DFT results

[PET-OMat-S (machine-learned potential)] tetragonal HfTaMnAu9 (I4/mmm): polycrystalline transverse sound velocity = 0.855 km/s, Debye temperature from elastic wave velocities = 110.5 K
[rSCAN] monoclinic YSc3Al2N6 (P2/m), point defect V_Sc^× (site 2 of 2), pure-element reservoirs, 24-atom supercell (remark: doubtful: it includes the strain energy of another functional's geometry): defect formation enthalpy ΔH_f = 8.53 eV
[r2SCAN meta-GGA] Sc2NO (R-3m), W substituting for Sc, 1 in 26: unit-cell edge length a = 3.152 angstrom, c-axis lattice parameter = 15.52 angstrom, average distance from the impurity site to the 6 nearest atoms = 2.258 angstrom, per-atom volume change ΔV/V_0 = -0.390 %
[r2SCAN meta-GGA] Hf4GaSnN2 (P-6m2), Ta substituting for Hf (site 2 of 2), 1 in 16: DOS near E_F (about ±0.4 eV) = 0.354 states/eV per atom
[GGA-PBEsol] magnesium aluminate spinel, point defect Pd_Al, on 1 of 16 sublattice sites: theoretical energy of the lowest unoccupied state relative to the highest occupied state = 0.605 eV
[optB88-vdW] rhombohedral PtSe2 (platinum diselenide) (R-3m), 2D sheet, 2L: theoretical E_g^dir = 1.187 eV
[vdW-DF-C09] monoclinic In3Al2GaP6 (Cm) (remark: doubtful: it includes the strain energy of another functional's geometry): ΔE_f = -0.33 eV per atom
[mTASK] tetragonal Fr2TaSCl5 (I4mm), point defect V_Fr^×, 36-atom simulation cell: total spin magnetic moment of the cell = 1 Bohr magnetons, largest local spin magnetic moment μ_spin = 0.173 Bohr magnetons
[r2SCAN meta-GGA] tetragonal Ir2PtNiAl4 (P4mm), point defect Zn_Ir (8-fold site), on 1 of 8 sublattice sites: unit-cell edge length a = 2.931 angstrom, c-axis lattice parameter = 12.44 angstrom, average distance from the impurity site to the 8 nearest atoms = 2.658 angstrom, per-atom volume change ΔV/V_0 = 0.723 %
[r2SCAN+rVV10] tetragonal Hf3Cu (110) (P4/mmm), 8.8-Å-thick slab (remark: doubtful): DOS near E_F (about ±0.2 eV) = 1.128 states/eV per atom
[r2SCAN+D3(BJ)-ATM] monoclinic ordered InP0.5As0.5 (010) (Cm), 6.3-Å-thick slab: electron affinity = 4.44 eV
[DFT-LDA] hexagonal YPtP (P-6m2), point defect Hf_Y, on 1 of 12 sublattice sites (remark: doubtful: it includes the strain energy of another functional's geometry): ΔE_sub = 1.10 eV
[DFT-LDA] monoclinic Sn5HgSe6 (C2/m), point defect V_Se^× (site 1 of 2), pure-element reservoirs, 36-atom supercell: defect formation enthalpy ΔH_f = 0.74 eV
[PET-OMAD-S (machine-learned potential)] orthorhombic Zr5C4N (010) (Immm), 9.3-Å-thick slab: γ_surf = 1.74 J/m2
[optPBE-vdW] CaPdIn6 (P4/mmm): DOS near E_F (about ±0.4 eV) = 0.399 states/eV per atom
[r2SCAN meta-GGA] Sr2ZrAlO6 (Fm-3m), V substituting for Zr, 1 in 4: unit-cell edge length a = 7.857 angstrom, average distance from the impurity site to the 6 nearest atoms = 1.892 angstrom, per-atom volume change ΔV/V_0 = -2.783 %